Ge$_2$O$_6$Zr in P-31m, element: O by DFT-r2SCAN -> average screening-induced shift of the oxygen 1s level 1.79 eV